Calculated properties

Within r2SCAN, F_i defect in amorphous In-Ga oxide, cation ratio In:Ga = 2:1 (charge state -1, fluoride ion, bond lengths F–Ga 1.98 Å and F–In 2.30 Å) (remark: a learned potential made the glass) is found to have a harmonic frequency of the defect's highest localized mode with the host clamped of 405 1/cm and a q<sub>Bader</sub> of that F of -0.81 e.

the reaction SiCl2I2* → SiClI2* + Cl* on Ni-terminated δ-Ni2Si(100) (axes b < a < c) was studied in harmonic transition-state theory on RPBE//rev-vdW-DF2 (remark: the saddle is mainly another motion than the bond's breaking), where its log10 k<sub>f</sub>(200 °C) in s⁻¹ equals 8.4, its log10 k<sub>f</sub>(300 °C) in s⁻¹ equals 9.1, its log10 k<sub>f</sub>(400 °C) in s⁻¹ equals 9.7 and its log10 of the reactive sticking coefficient at 300 °C equals -4.3.